Q: What does harmonic transition-state theory on r2SCAN+rVV10//rev-vdW-DF2 give for the reaction Ru(PhEt)(chd)* → Ru(chd)* + PhEt* on Ru(0001) precovered with 7.5 NH per nm² (1.59 nm² cell, PhEt: ethylbenzene, chd: 1,3-cyclohexadiene) (remark: the same calculation in rev-vdW-DF2 missed its lab check on clean surfaces' barriers; DFT didn't follow the whole path; may be too fast, as any rise to the separated fragments isn't counted)?
A: The log10 of the forward rate constant in s⁻¹ at 200 °C is -2.5, the log10 of the forward rate constant in s⁻¹ at 300 °C is 0.1, the log10 of the forward rate constant in s⁻¹ at 400 °C is 1.9 and the log10 of the reactive sticking coefficient at 300 °C, neglecting site blocking by the layer is -7.9.

Q: What does harmonic transition-state theory on RPBE//rev-vdW-DF2 give for the reaction SiH* → H* + Si* on Mo(110) precovered with 10.7 O per nm² (1.12 nm² cell) (remark: the layer has a lower arrangement that the search missed; the barrier may be far too high, as the path may not begin at the reactant's lowest pose; the layer rearranges into a higher form than its reference, and a lower one may exist; the saddle is mainly another motion than the bond's breaking)?
A: The log10 of the forward rate constant in s⁻¹ at 200 °C is 6.7, the log10 of the forward rate constant in s⁻¹ at 300 °C is 7.8 and the log10 of the forward rate constant in s⁻¹ at 400 °C is 8.6.